Si(100)-(2×1):F with one F on each dimer atom, etch step (*Si)2(*SiF)SiF → the surface without it + SiF2(g) (SiF2 leaving, with its neighbour's F), 1.18 nm² cell by rev-vdW-DF2//r²SCAN+rVV10 (remark: not checked against measurements) → reaction energy (to the separated products, at the best site found) 4.13 eV
Co(CH2CHCH2)(CO)3_ad on the CoSi(100) facet terminated by both Co and Si and already bearing CO at a surface density of 3.8 nm⁻², 1.56 nm² cell by rev-vdW-DF2 → net Bader charge on the adsorbate -1.13 e, work function change on adsorption -0.17 eV, highest harmonic wavenumber of the adsorbate 3124 cm-1